First-principles data

PBEsol ΔSCF on r²SCAN+rVV10 geometries predicts that a surface Si atom (bonded to H and 2 Si, and to C of the adsorbate; 1.6 Å below the adsorbate-free surface's top heavy atom) beside reacted C2H4 (inserted into a surface Si-Si bond) on Si(100)-(2×1), with one NH2 and one H on each dimer, and every NH2 on the same side of the row (coverage 0.85 per nm²) (remark: other products may be lower) has a BE(Si 2p3/2) relative to E_vac of the surface prior to adsorption (single-line experimental calibration) of 103.81 eV and a Si 2p3/2 binding energy shift relative to the substrate peak of 0.42 eV.